DFT results

VTlF₆ in R3̄m / HSE06 / density 4.527 g/cm³ / average nearest-neighbour interatomic distance 1.931 Å / lattice parameter a 7.754 Å / unit cell dimension c 7.803 Å / ⟨dNN⟩ (V site, 6-fold coordination) 1.771 Å